{"formula": "Gd6TcO12", "sg": "R-3", "xc": "r2SCAN", "electron occupation of the 2p subshell per oxygen atom": 4.8, "DOS-weighted average of E − E_VBM over occupied O 2p states [eV]": -2.87}
{"formula": "molybdenum trioxide", "sg": "Pc", "xc": "r2SCAN+rVV10", "electron effective mass along a direction 11° from [001] [m_0]": 1.3, "conduction-band effective mass along b [m_0]": 2.4, "electron effective mass m* along a direction tilted 11° from the reciprocal axis a* [m_0]": 2.7}